Computed values

crystal	symmetry	system	theory	remark	result
HgCd2O3	C2/m, #12	temperature: 300, mass of: Hg, mass: 24.0	Boltzmann equation in r²SCAN, with Hg's mass set to 24	-	orientation-averaged phonon thermal conductivity at 300 K from the Boltzmann transport equation using r²SCAN and a modified mass for one element 6.90 W/(m·K); lattice thermal conductivity along the most conductive direction at 300 K (BTE, r2SCAN, atomic mass of one element changed) 9.32 W/(m·K); r2SCAN BTE phonon thermal conductivity κph in the direction of poorest heat conduction at 300 K, with one element assigned a different mass 5.20 W/(m·K); ratio of maximum to minimum directional lattice thermal conductivity at 300 K from the Boltzmann transport equation with r2SCAN and an altered atomic mass for one element 1.79; orientationally averaged lattice thermal conductivity κl at 300 K with monoisotopic elements and mass substitution on one species (Peierls–Boltzmann equation, r2SCAN) 6.96 W/(m·K); mean relative phonon linewidth at 300 K (BTE, r2SCAN, one element's mass changed) 3.87 %
Sr2Ca2Sb2O	I4/mmm, #139	temperature: 300, mass of: Ca, mass: 87.6	Boltzmann equation in r²SCAN+rVV10, with Ca's mass set to 87.6	-	orientation-averaged phonon thermal conductivity at 300 K from the Boltzmann transport equation using r²SCAN and a modified mass for one element 4.00 W/(m·K); lattice thermal conductivity along the most conductive direction at 300 K (BTE, r2SCAN, atomic mass of one element changed) 5.12 W/(m·K); r2SCAN BTE phonon thermal conductivity κph in the direction of poorest heat conduction at 300 K, with one element assigned a different mass 1.77 W/(m·K); ratio of maximum to minimum directional lattice thermal conductivity at 300 K from the Boltzmann transport equation with r2SCAN and an altered atomic mass for one element 2.88; orientationally averaged lattice thermal conductivity κl at 300 K with monoisotopic elements and mass substitution on one species (Peierls–Boltzmann equation, r2SCAN) 4.07 W/(m·K); mean relative phonon linewidth at 300 K (BTE, r2SCAN, one element's mass changed) 2.05 %
CdZnSi2P4	I-4, #82	temperature: 300, grain: 20, mass of: Si, mass: 89.0	Boltzmann equation in r²SCAN, with Si's mass set to 89	-	orientation-averaged phonon thermal conductivity at 300 K from the Boltzmann transport equation using r²SCAN and a modified mass for one element 22.63 W/(m·K); lattice thermal conductivity along the most conductive direction at 300 K (BTE, r2SCAN, atomic mass of one element changed) 23.04 W/(m·K); r2SCAN BTE phonon thermal conductivity κph in the direction of poorest heat conduction at 300 K, with one element assigned a different mass 22.42 W/(m·K); ratio of maximum to minimum directional lattice thermal conductivity at 300 K from the Boltzmann transport equation with r2SCAN and an altered atomic mass for one element 1.03; orientationally averaged lattice thermal conductivity κl at 300 K with monoisotopic elements and mass substitution on one species (Peierls–Boltzmann equation, r2SCAN) 23.75 W/(m·K); mean relative phonon linewidth at 300 K (BTE, r2SCAN, one element's mass changed) 0.72 %
Ga4GeSb2Te	I-42m, #121	temperature: 300, mass of: Te, mass: 79.0	Boltzmann equation in r²SCAN+rVV10, with Te's mass set to 79	-	orientation-averaged phonon thermal conductivity at 300 K from the Boltzmann transport equation using r²SCAN and a modified mass for one element 13.04 W/(m·K); lattice thermal conductivity along the most conductive direction at 300 K (BTE, r2SCAN, atomic mass of one element changed) 13.52 W/(m·K); r2SCAN BTE phonon thermal conductivity κph in the direction of poorest heat conduction at 300 K, with one element assigned a different mass 12.08 W/(m·K); ratio of maximum to minimum directional lattice thermal conductivity at 300 K from the Boltzmann transport equation with r2SCAN and an altered atomic mass for one element 1.12; orientationally averaged lattice thermal conductivity κl at 300 K with monoisotopic elements and mass substitution on one species (Peierls–Boltzmann equation, r2SCAN) 13.29 W/(m·K); mean relative phonon linewidth at 300 K (BTE, r2SCAN, one element's mass changed) 0.79 %
Cu3SbSe4	I-42m	temperature: 300, mass of: Se, mass: 127.6	Boltzmann equation in r²SCAN+rVV10, with Se's mass set to 127.6	without scattering by electrons	orientation-averaged phonon thermal conductivity at 300 K from the Boltzmann transport equation using r²SCAN and a modified mass for one element 5.02 W/(m·K); lattice thermal conductivity along the most conductive direction at 300 K (BTE, r2SCAN, atomic mass of one element changed) 5.39 W/(m·K); r2SCAN BTE phonon thermal conductivity κph in the direction of poorest heat conduction at 300 K, with one element assigned a different mass 4.27 W/(m·K); ratio of maximum to minimum directional lattice thermal conductivity at 300 K from the Boltzmann transport equation with r2SCAN and an altered atomic mass for one element 1.26; orientationally averaged lattice thermal conductivity κl at 300 K with monoisotopic elements and mass substitution on one species (Peierls–Boltzmann equation, r2SCAN) 5.09 W/(m·K); lattice thermal conductivity along the a axis at 300 K from the Boltzmann transport equation in r2SCAN with the atomic mass of one element changed 5.39 W/(m·K)
MgHg2S3	Imm2, #44	temperature: 300, mass of: Hg, mass: 112.4	Boltzmann equation in r²SCAN+rVV10, with Hg's mass set to 112.4	-	orientation-averaged phonon thermal conductivity at 300 K from the Boltzmann transport equation using r²SCAN and a modified mass for one element 0.99 W/(m·K); lattice thermal conductivity along the most conductive direction at 300 K (BTE, r2SCAN, atomic mass of one element changed) 1.49 W/(m·K); r2SCAN BTE phonon thermal conductivity κph in the direction of poorest heat conduction at 300 K, with one element assigned a different mass 0.63 W/(m·K); ratio of maximum to minimum directional lattice thermal conductivity at 300 K from the Boltzmann transport equation with r2SCAN and an altered atomic mass for one element 2.38; orientationally averaged lattice thermal conductivity κl at 300 K with monoisotopic elements and mass substitution on one species (Peierls–Boltzmann equation, r2SCAN) 0.99 W/(m·K); mean relative phonon linewidth at 300 K (BTE, r2SCAN, one element's mass changed) 6.94 %
Ca6ThO8	Fm-3m, #225	temperature: 300, grain: 20, mass of: Th, mass: 91.2	Boltzmann equation in r²SCAN, with Th's mass set to 91.2	-	orientation-averaged phonon thermal conductivity at 300 K from the Boltzmann transport equation using r²SCAN and a modified mass for one element 4.55 W/(m·K); lattice thermal conductivity along the most conductive direction at 300 K (BTE, r2SCAN, atomic mass of one element changed) 4.55 W/(m·K); r2SCAN BTE phonon thermal conductivity κph in the direction of poorest heat conduction at 300 K, with one element assigned a different mass 4.55 W/(m·K); ratio of maximum to minimum directional lattice thermal conductivity at 300 K from the Boltzmann transport equation with r2SCAN and an altered atomic mass for one element 1.00; orientationally averaged lattice thermal conductivity κl at 300 K with monoisotopic elements and mass substitution on one species (Peierls–Boltzmann equation, r2SCAN) 4.57 W/(m·K); mean relative phonon linewidth at 300 K (BTE, r2SCAN, one element's mass changed) 3.35 %
ternary skutterudite Rh2Ge3S3	R-3, #148	temperature: 300, mass of: Ge, mass: 204.0	Boltzmann equation in r²SCAN, with Ge's mass set to 204	-	orientation-averaged phonon thermal conductivity at 300 K from the Boltzmann transport equation using r²SCAN and a modified mass for one element 9.39 W/(m·K); lattice thermal conductivity along the most conductive direction at 300 K (BTE, r2SCAN, atomic mass of one element changed) 9.55 W/(m·K); r2SCAN BTE phonon thermal conductivity κph in the direction of poorest heat conduction at 300 K, with one element assigned a different mass 9.31 W/(m·K); ratio of maximum to minimum directional lattice thermal conductivity at 300 K from the Boltzmann transport equation with r2SCAN and an altered atomic mass for one element 1.03; orientationally averaged lattice thermal conductivity κl at 300 K with monoisotopic elements and mass substitution on one species (Peierls–Boltzmann equation, r2SCAN) 9.82 W/(m·K); mean relative phonon linewidth at 300 K (BTE, r2SCAN, one element's mass changed) 0.60 %
GaAl2P3	Imm2, #44	temperature: 300, grain: 20, mass of: Ga, mass: 27.0	Boltzmann equation in r²SCAN, with Ga's mass set to 27	-	orientation-averaged phonon thermal conductivity at 300 K from the Boltzmann transport equation using r²SCAN and a modified mass for one element 95.01 W/(m·K); lattice thermal conductivity along the most conductive direction at 300 K (BTE, r2SCAN, atomic mass of one element changed) 96.77 W/(m·K); r2SCAN BTE phonon thermal conductivity κph in the direction of poorest heat conduction at 300 K, with one element assigned a different mass 91.96 W/(m·K); ratio of maximum to minimum directional lattice thermal conductivity at 300 K from the Boltzmann transport equation with r2SCAN and an altered atomic mass for one element 1.05; orientationally averaged lattice thermal conductivity κl at 300 K with monoisotopic elements and mass substitution on one species (Peierls–Boltzmann equation, r2SCAN) 95.98 W/(m·K); mean relative phonon linewidth at 300 K (BTE, r2SCAN, one element's mass changed) 0.29 %
B3 magnesium sulfide	-	temperature: 300, mass of: S, mass: 127.6	Boltzmann equation in r²SCAN+rVV10, with S's mass set to 127.6	-	orientation-averaged phonon thermal conductivity at 300 K from the Boltzmann transport equation using r²SCAN and a modified mass for one element 34.17 W/(m·K); lattice thermal conductivity along the most conductive direction at 300 K (BTE, r2SCAN, atomic mass of one element changed) 34.17 W/(m·K); r2SCAN BTE phonon thermal conductivity κph in the direction of poorest heat conduction at 300 K, with one element assigned a different mass 34.17 W/(m·K); ratio of maximum to minimum directional lattice thermal conductivity at 300 K from the Boltzmann transport equation with r2SCAN and an altered atomic mass for one element 1.00; orientationally averaged lattice thermal conductivity κl at 300 K with monoisotopic elements and mass substitution on one species (Peierls–Boltzmann equation, r2SCAN) 36.38 W/(m·K); mean relative phonon linewidth at 300 K (BTE, r2SCAN, one element's mass changed) 0.63 %
Mg2NiTa2O8	C2/m, #12	temperature: 300, grain: 50, mass of: Ta, mass: 45.0	Boltzmann equation in r²SCAN, with Ta's mass set to 45	without scattering by spins	orientation-averaged phonon thermal conductivity at 300 K from the Boltzmann transport equation using r²SCAN and a modified mass for one element 10.08 W/(m·K); lattice thermal conductivity along the most conductive direction at 300 K (BTE, r2SCAN, atomic mass of one element changed) 14.18 W/(m·K); r2SCAN BTE phonon thermal conductivity κph in the direction of poorest heat conduction at 300 K, with one element assigned a different mass 5.48 W/(m·K); ratio of maximum to minimum directional lattice thermal conductivity at 300 K from the Boltzmann transport equation with r2SCAN and an altered atomic mass for one element 2.59; orientationally averaged lattice thermal conductivity κl at 300 K with monoisotopic elements and mass substitution on one species (Peierls–Boltzmann equation, r2SCAN) 10.17 W/(m·K); lattice thermal conductivity along the a axis at 300 K from the Boltzmann transport equation in r2SCAN with the atomic mass of one element changed 6.54 W/(m·K)
LaSnO	P4/nmm, #129	temperature: 300, mass of: O, mass: 128.0	Boltzmann equation in r²SCAN, with O's mass set to 128	without scattering by electrons; metallic, and in good metals electrons carry most of the heat; the lattice part leaves out scattering by electrons, so may be too high	orientation-averaged phonon thermal conductivity at 300 K from the Boltzmann transport equation using r²SCAN and a modified mass for one element 2.58 W/(m·K); lattice thermal conductivity along the most conductive direction at 300 K (BTE, r2SCAN, atomic mass of one element changed) 3.47 W/(m·K); r2SCAN BTE phonon thermal conductivity κph in the direction of poorest heat conduction at 300 K, with one element assigned a different mass 0.80 W/(m·K); ratio of maximum to minimum directional lattice thermal conductivity at 300 K from the Boltzmann transport equation with r2SCAN and an altered atomic mass for one element 4.32; orientationally averaged lattice thermal conductivity κl at 300 K with monoisotopic elements and mass substitution on one species (Peierls–Boltzmann equation, r2SCAN) 2.59 W/(m·K); lattice thermal conductivity along the a axis at 300 K from the Boltzmann transport equation in r2SCAN with the atomic mass of one element changed 3.47 W/(m·K)
PdTeIBr	P-1, #2	temperature: 300, mass of: Br, mass: 35.5	Boltzmann equation in r²SCAN+rVV10, with Br's mass set to 35.5	-	orientation-averaged phonon thermal conductivity at 300 K from the Boltzmann transport equation using r²SCAN and a modified mass for one element 1.87 W/(m·K); lattice thermal conductivity along the most conductive direction at 300 K (BTE, r2SCAN, atomic mass of one element changed) 3.02 W/(m·K); r2SCAN BTE phonon thermal conductivity κph in the direction of poorest heat conduction at 300 K, with one element assigned a different mass 0.71 W/(m·K); ratio of maximum to minimum directional lattice thermal conductivity at 300 K from the Boltzmann transport equation with r2SCAN and an altered atomic mass for one element 4.25; orientationally averaged lattice thermal conductivity κl at 300 K with monoisotopic elements and mass substitution on one species (Peierls–Boltzmann equation, r2SCAN) 1.88 W/(m·K); mean relative phonon linewidth at 300 K (BTE, r2SCAN, one element's mass changed) 2.00 %
La3Al5O12	Ia-3d, #230	temperature: 300, grain: 20, mass of: La, mass: 45.0	Boltzmann equation in r²SCAN, with La's mass set to 45	-	orientation-averaged phonon thermal conductivity at 300 K from the Boltzmann transport equation using r²SCAN and a modified mass for one element 8.96 W/(m·K); lattice thermal conductivity along the most conductive direction at 300 K (BTE, r2SCAN, atomic mass of one element changed) 8.96 W/(m·K); r2SCAN BTE phonon thermal conductivity κph in the direction of poorest heat conduction at 300 K, with one element assigned a different mass 8.96 W/(m·K); ratio of maximum to minimum directional lattice thermal conductivity at 300 K from the Boltzmann transport equation with r2SCAN and an altered atomic mass for one element 1.00; orientationally averaged lattice thermal conductivity κl at 300 K with monoisotopic elements and mass substitution on one species (Peierls–Boltzmann equation, r2SCAN) 9.50 W/(m·K); mean relative phonon linewidth at 300 K (BTE, r2SCAN, one element's mass changed) 1.23 %
Zn3BeS4	I-42m, #121	temperature: 300, grain: 20, mass of: Be, mass: 65.4	Boltzmann equation in r²SCAN, with Be's mass set to 65.4	-	orientation-averaged phonon thermal conductivity at 300 K from the Boltzmann transport equation using r²SCAN and a modified mass for one element 27.34 W/(m·K); lattice thermal conductivity along the most conductive direction at 300 K (BTE, r2SCAN, atomic mass of one element changed) 27.99 W/(m·K); r2SCAN BTE phonon thermal conductivity κph in the direction of poorest heat conduction at 300 K, with one element assigned a different mass 27.01 W/(m·K); ratio of maximum to minimum directional lattice thermal conductivity at 300 K from the Boltzmann transport equation with r2SCAN and an altered atomic mass for one element 1.04; orientationally averaged lattice thermal conductivity κl at 300 K with monoisotopic elements and mass substitution on one species (Peierls–Boltzmann equation, r2SCAN) 28.91 W/(m·K); mean relative phonon linewidth at 300 K (BTE, r2SCAN, one element's mass changed) 1.59 %
Ga2PbTe	I-42d, #122	temperature: 300, mass of: Ga, mass: 114.8	Boltzmann equation in r²SCAN+rVV10, with Ga's mass set to 114.8	without scattering by electrons; metallic, and in good metals electrons carry most of the heat; the lattice part leaves out scattering by electrons, so may be too high	orientation-averaged phonon thermal conductivity at 300 K from the Boltzmann transport equation using r²SCAN and a modified mass for one element 3.56 W/(m·K); lattice thermal conductivity along the most conductive direction at 300 K (BTE, r2SCAN, atomic mass of one element changed) 3.75 W/(m·K); r2SCAN BTE phonon thermal conductivity κph in the direction of poorest heat conduction at 300 K, with one element assigned a different mass 3.19 W/(m·K); ratio of maximum to minimum directional lattice thermal conductivity at 300 K from the Boltzmann transport equation with r2SCAN and an altered atomic mass for one element 1.18; orientationally averaged lattice thermal conductivity κl at 300 K with monoisotopic elements and mass substitution on one species (Peierls–Boltzmann equation, r2SCAN) 3.58 W/(m·K); lattice thermal conductivity along the a axis at 300 K from the Boltzmann transport equation in r2SCAN with the atomic mass of one element changed 3.75 W/(m·K)
HgZn2Te3	Cc	temperature: 300, grain: 20, mass of: Hg, mass: 24.3	Boltzmann equation in r²SCAN+rVV10, with Hg's mass set to 24.3	-	orientation-averaged phonon thermal conductivity at 300 K from the Boltzmann transport equation using r²SCAN and a modified mass for one element 5.24 W/(m·K); lattice thermal conductivity along the most conductive direction at 300 K (BTE, r2SCAN, atomic mass of one element changed) 5.56 W/(m·K); r2SCAN BTE phonon thermal conductivity κph in the direction of poorest heat conduction at 300 K, with one element assigned a different mass 4.95 W/(m·K); ratio of maximum to minimum directional lattice thermal conductivity at 300 K from the Boltzmann transport equation with r2SCAN and an altered atomic mass for one element 1.12; orientationally averaged lattice thermal conductivity κl at 300 K with monoisotopic elements and mass substitution on one species (Peierls–Boltzmann equation, r2SCAN) 5.30 W/(m·K); mean relative phonon linewidth at 300 K (BTE, r2SCAN, one element's mass changed) 1.93 %
MgZn2S3	Cmc21	temperature: 300, grain: 20, mass of: Mg, mass: 9.0	Boltzmann equation in r²SCAN, with Mg's mass set to 9	-	orientation-averaged phonon thermal conductivity at 300 K from the Boltzmann transport equation using r²SCAN and a modified mass for one element 14.26 W/(m·K); lattice thermal conductivity along the most conductive direction at 300 K (BTE, r2SCAN, atomic mass of one element changed) 15.49 W/(m·K); r2SCAN BTE phonon thermal conductivity κph in the direction of poorest heat conduction at 300 K, with one element assigned a different mass 13.24 W/(m·K); ratio of maximum to minimum directional lattice thermal conductivity at 300 K from the Boltzmann transport equation with r2SCAN and an altered atomic mass for one element 1.17; orientationally averaged lattice thermal conductivity κl at 300 K with monoisotopic elements and mass substitution on one species (Peierls–Boltzmann equation, r2SCAN) 14.80 W/(m·K); mean relative phonon linewidth at 300 K (BTE, r2SCAN, one element's mass changed) 1.05 %
SrCa2Lu6O12	P-6	temperature: 300, mass of: Lu, mass: 88.9	Boltzmann equation in r²SCAN, with Lu's mass set to 88.9	-	orientation-averaged phonon thermal conductivity at 300 K from the Boltzmann transport equation using r²SCAN and a modified mass for one element 2.39 W/(m·K); orientationally averaged lattice thermal conductivity κl at 300 K with monoisotopic elements and mass substitution on one species (Peierls–Boltzmann equation, r2SCAN) 2.40 W/(m·K); mean relative phonon linewidth at 300 K (BTE, r2SCAN, one element's mass changed) 4.81 %; share of κ_lat due to interband phonon tunnelling at 300 K (r2SCAN, Boltzmann equation, mass substitution on one element) 26.43 %; Γ_4ph/Γ_total of heat-carrying phonons at 300 K (r2SCAN, BTE, mass of one element changed) 9.5 %; Λ50 at 300 K (phonon BTE, r2SCAN, mass of one element changed) 3.8 nm
silver aluminum telluride	I-42d, #122	temperature: 300, mass of: Ag, mass: 63.5	Boltzmann equation in r²SCAN, with Ag's mass set to 63.5	-	orientation-averaged phonon thermal conductivity at 300 K from the Boltzmann transport equation using r²SCAN and a modified mass for one element 2.35 W/(m·K); lattice thermal conductivity along the most conductive direction at 300 K (BTE, r2SCAN, atomic mass of one element changed) 2.43 W/(m·K); r2SCAN BTE phonon thermal conductivity κph in the direction of poorest heat conduction at 300 K, with one element assigned a different mass 2.17 W/(m·K); ratio of maximum to minimum directional lattice thermal conductivity at 300 K from the Boltzmann transport equation with r2SCAN and an altered atomic mass for one element 1.12; orientationally averaged lattice thermal conductivity κl at 300 K with monoisotopic elements and mass substitution on one species (Peierls–Boltzmann equation, r2SCAN) 2.36 W/(m·K); mean relative phonon linewidth at 300 K (BTE, r2SCAN, one element's mass changed) 2.06 %
KLa2NbO6	C2/m, #12	temperature: 300, mass of: K, mass: 137.3	Boltzmann equation in r²SCAN, with K's mass set to 137.3	-	orientation-averaged phonon thermal conductivity at 300 K from the Boltzmann transport equation using r²SCAN and a modified mass for one element 3.32 W/(m·K); lattice thermal conductivity along the most conductive direction at 300 K (BTE, r2SCAN, atomic mass of one element changed) 3.88 W/(m·K); r2SCAN BTE phonon thermal conductivity κph in the direction of poorest heat conduction at 300 K, with one element assigned a different mass 2.83 W/(m·K); ratio of maximum to minimum directional lattice thermal conductivity at 300 K from the Boltzmann transport equation with r2SCAN and an altered atomic mass for one element 1.37; orientationally averaged lattice thermal conductivity κl at 300 K with monoisotopic elements and mass substitution on one species (Peierls–Boltzmann equation, r2SCAN) 3.33 W/(m·K); mean relative phonon linewidth at 300 K (BTE, r2SCAN, one element's mass changed) 2.45 %
Sc3AlN2	P6_3/mmc, #194	temperature: 300, mass of: Sc, mass: 178.5	Boltzmann equation in r²SCAN, with Sc's mass set to 178.5	without scattering by electrons; metallic, and in good metals electrons carry most of the heat; the lattice part leaves out scattering by electrons, so may be too high	orientation-averaged phonon thermal conductivity at 300 K from the Boltzmann transport equation using r²SCAN and a modified mass for one element 7.12 W/(m·K); lattice thermal conductivity along the most conductive direction at 300 K (BTE, r2SCAN, atomic mass of one element changed) 8.59 W/(m·K); r2SCAN BTE phonon thermal conductivity κph in the direction of poorest heat conduction at 300 K, with one element assigned a different mass 4.17 W/(m·K); ratio of maximum to minimum directional lattice thermal conductivity at 300 K from the Boltzmann transport equation with r2SCAN and an altered atomic mass for one element 2.06; orientationally averaged lattice thermal conductivity κl at 300 K with monoisotopic elements and mass substitution on one species (Peierls–Boltzmann equation, r2SCAN) 7.12 W/(m·K); lattice thermal conductivity along the a axis at 300 K from the Boltzmann transport equation in r2SCAN with the atomic mass of one element changed 8.59 W/(m·K)
Ga2GeS	I-42d, #122	temperature: 300, mass of: S, mass: 79.0	Boltzmann equation in r²SCAN, with S's mass set to 79	-	orientation-averaged phonon thermal conductivity at 300 K from the Boltzmann transport equation using r²SCAN and a modified mass for one element 9.20 W/(m·K); lattice thermal conductivity along the most conductive direction at 300 K (BTE, r2SCAN, atomic mass of one element changed) 9.32 W/(m·K); r2SCAN BTE phonon thermal conductivity κph in the direction of poorest heat conduction at 300 K, with one element assigned a different mass 8.95 W/(m·K); ratio of maximum to minimum directional lattice thermal conductivity at 300 K from the Boltzmann transport equation with r2SCAN and an altered atomic mass for one element 1.04; orientationally averaged lattice thermal conductivity κl at 300 K with monoisotopic elements and mass substitution on one species (Peierls–Boltzmann equation, r2SCAN) 9.34 W/(m·K); mean relative phonon linewidth at 300 K (BTE, r2SCAN, one element's mass changed) 1.36 %
Gd3As2Te	P-3m1, #164	temperature: 300, mass of: As, mass: 127.6	Boltzmann equation in r²SCAN, with As's mass set to 127.6	without scattering by electrons or spins; metallic, and in good metals electrons carry most of the heat; the lattice part leaves out scattering by electrons, so may be too high	orientation-averaged phonon thermal conductivity at 300 K from the Boltzmann transport equation using r²SCAN and a modified mass for one element 11.93 W/(m·K); lattice thermal conductivity along the most conductive direction at 300 K (BTE, r2SCAN, atomic mass of one element changed) 12.58 W/(m·K); r2SCAN BTE phonon thermal conductivity κph in the direction of poorest heat conduction at 300 K, with one element assigned a different mass 10.63 W/(m·K); ratio of maximum to minimum directional lattice thermal conductivity at 300 K from the Boltzmann transport equation with r2SCAN and an altered atomic mass for one element 1.18; orientationally averaged lattice thermal conductivity κl at 300 K with monoisotopic elements and mass substitution on one species (Peierls–Boltzmann equation, r2SCAN) 12.54 W/(m·K); lattice thermal conductivity along the a axis at 300 K from the Boltzmann transport equation in r2SCAN with the atomic mass of one element changed 12.58 W/(m·K)